Simulation summary

We ran r²SCAN+rVV10 on Br4HgLiRb (space group #11) and found that its minimum Li–Br interatomic distance is 2.47 angstrom, its minimum Hg–Br interatomic distance is 2.54 angstrom and its minimum Rb–Br interatomic distance is 3.41 angstrom.
We ran r²SCAN on Mg4Zn3 (space group #148) and found that its minimum Mg–Zn interatomic distance is 2.80 angstrom and its NN Mg–Mg separation is 2.88 angstrom.
When AcPt2Th (space group #166) is calculated with r²SCAN, the minimum Th–Pt interatomic distance is 2.94 angstrom and the minimum Ac–Pt interatomic distance is 3.12 angstrom.
When MgRhIr2B (space group P4/mmm) is calculated with r²SCAN, the minimum Ir–B interatomic distance is 2.04 angstrom, the minimum Rh–B interatomic distance is 2.04 angstrom and the minimum Mg–Ir interatomic distance is 2.89 angstrom.
When Hf4VZn3 (space group P4/mmm) is calculated with r²SCAN, the minimum Hf–Zn interatomic distance is 2.85 angstrom and the minimum Hf–V interatomic distance is 2.87 angstrom.
When Br4OPbV (space group #5) is calculated with r²SCAN+U+rVV10, the minimum V–O interatomic distance is 1.63 angstrom, the minimum V–Br interatomic distance is 2.53 angstrom and the minimum Pb–Br interatomic distance is 3.13 angstrom.
We ran r²SCAN on potassium pentachloronitrosylruthenate(II) (K2RuONCl5) (space group #62) and found that its minimum O–N interatomic distance is 1.14 angstrom, its minimum Ru–N interatomic distance is 1.72 angstrom, its minimum Ru–Cl interatomic distance is 2.38 angstrom and its minimum K–Cl interatomic distance is 3.22 angstrom.
We ran r²SCAN+U on Fe(H2PO4)3 (space group R-3c) and found that its minimum H–O interatomic distance is 0.97 angstrom, its minimum P–O interatomic distance is 1.51 angstrom and its minimum Fe–O interatomic distance is 2.02 angstrom.
We ran r²SCAN on IrNb3S6 (space group #182) and found that its minimum Ir–S interatomic distance is 2.40 angstrom and its minimum Nb–S interatomic distance is 2.46 angstrom.
When Rh3Ta2Zn (space group #164) is calculated with r²SCAN, the minimum Rh–Zn interatomic distance is 2.55 angstrom and the minimum Ta–Rh interatomic distance is 2.59 angstrom.
When Ag2GeBr4 (space group Fdd2) is calculated with r²SCAN+rVV10, the minimum Ge–Br interatomic distance is 2.63 angstrom and the minimum Ag–Br interatomic distance is 2.80 angstrom.
When AlPd6Sb (space group #123) is calculated with r²SCAN, the minimum Pd–Al interatomic distance is 2.74 angstrom, the NN Pd–Pd separation is 2.74 angstrom and the minimum Pd–Sb interatomic distance is 2.79 angstrom.
We ran r²SCAN on Nb4Ta5Zr (space group #123) and found that its minimum Ta–Nb interatomic distance is 2.81 angstrom and its minimum Zr–Ta interatomic distance is 3.04 angstrom.
We ran r²SCAN on PPd8Sn2 (space group #12) and found that its minimum Pd–P interatomic distance is 2.28 angstrom and its minimum Pd–Sn interatomic distance is 2.73 angstrom.
We ran r²SCAN+rVV10 on Ce2CrCs2Se6 (space group #12) and found that its minimum Cr–Se interatomic distance is 2.62 angstrom, its minimum Ce–Se interatomic distance is 2.90 angstrom and its minimum Cs–Se interatomic distance is 3.56 angstrom.
We ran r²SCAN on Cu2HfTeSe2 (space group C2/m) and found that its minimum Cu–Se interatomic distance is 2.40 angstrom, its minimum Cu–Te interatomic distance is 2.55 angstrom and its minimum Hf–Se interatomic distance is 2.64 angstrom.
We ran r²SCAN on Co5Ir (space group Amm2) and found that its NN Co–Co separation is 2.42 angstrom and its minimum Co–Ir interatomic distance is 2.52 angstrom.
When Au8GaMg2 (space group #71) is calculated with r²SCAN, the minimum Au–Ga interatomic distance is 2.51 angstrom, the minimum Mg–Au interatomic distance is 2.79 angstrom and the NN Au–Au separation is 2.82 angstrom.
When Na2NbSe3 (space group #2) is calculated with r²SCAN, the minimum Nb–Se interatomic distance is 2.53 angstrom and the minimum Na–Se interatomic distance is 2.87 angstrom.
When CdFIO3 (space group #19) is calculated with r²SCAN, the minimum I–O interatomic distance is 1.82 angstrom and the minimum Cd–F interatomic distance is 2.27 angstrom.
We ran r²SCAN on Ca3CuGa3Si2 (space group P-62m) and found that its minimum Ga–Si interatomic distance is 2.68 angstrom, its minimum Cu–Ga interatomic distance is 2.72 angstrom and its minimum Ca–Cu interatomic distance is 2.87 angstrom.
When BaO4SiSr (space group #11) is calculated with r²SCAN, the minimum Si–O interatomic distance is 1.64 angstrom, the minimum Sr–O interatomic distance is 2.49 angstrom and the minimum Ba–O interatomic distance is 2.74 angstrom.
We ran r²SCAN on Cu2Mn2Pd2Pt (space group #12) and found that its NN Cu–Cu separation is 2.54 angstrom, its minimum Pd–Cu interatomic distance is 2.60 angstrom, its minimum Mn–Cu interatomic distance is 2.64 angstrom and its minimum Mn–Pt interatomic distance is 2.68 angstrom.
We ran r²SCAN on VFeCoSn (space group F-43m) and found that its minimum Fe–Sn interatomic distance is 2.60 angstrom, its minimum V–Co interatomic distance is 2.60 angstrom and its minimum V–Fe interatomic distance is 2.60 angstrom.